HSE gives tetragonal LaOSe$_2$Te (P4/nmm, tetragonal) ((001) plane strained biaxially by +0.75%) a calculated band gap of 0.0 eV.
r²SCAN gives cubic KNbS$_3$ (Pm$\bar{3}$m, cubic) a volume of 23 Å³ per atom.
WC gives Ba2ScBiO6 (R-3) (remark: doubtful) a mean electron mass of 0.53 electron masses.
r²SCAN+D3(BJ) predicts that monoclinic C$_8$H$_4$N$_2$S$_2$ (P2$_1$/c, monoclinic) (at p = 2 GPa) has a lowest optical phonon at the zone centre (negative if imaginary) of 45.13 cm⁻¹.
optB88-vdW gives NbMoW₄CN₅ (Pm) (remark: doubtful: it includes the strain energy of another functional's geometry) an energy of formation of -0.5 eV per atom.
SevenNet-l3i5 (machine-learned potential) gives tetragonal AlMg$_2$O$_4$ (I4/mmm, tetragonal) a volume of 10 Å³ per atom.
GGA-PBEsol predicts that trigonal Mo$_4$Ta$_2$W$_3$ (P$\bar{3}$m1, trigonal) has a density of states within about 0.2 eV of the Fermi level of 0.425 states/eV per atom.
SCAN0 predicts that hexagonal NiO$_3$Sr (P6$_3$mc, hexagonal) (biaxially strained by -2.25% in the (11$\bar{2}$0) plane, cell otherwise fixed) has a calculated band gap of 4.1 eV.